DFT results

bare Ru(0001) as against amorphous SiO2 with 4.1 × 10¹⁴ OH/cm², initial uptake of (ethylcyclopentadienyl)(pyrrolyl)ruthenium after the inhibitor aniline (100 Pa; a layer with a one-molecule gap in each cell wherever it stays), precursor gas at 10 Pa by transition-state theory on r²SCAN+rVV10 (no better than guessing on published processes) (remark: this method missed its lab check on sticking probabilities; first steps on ideal surfaces, not a film's selectivity; one patch of a glass that a learned potential made; the slab has a lower form; this approach missed its lab check on selectivity; uptake on Ru(0001) may be too high; uptake on SiO2 is rough) → log10 of the uptake rate ratio of Ru(0001) to SiO2 at 250 °C 5.8, log10 of the uptake rate ratio of Ru(0001) to SiO2 at 350 °C 4.9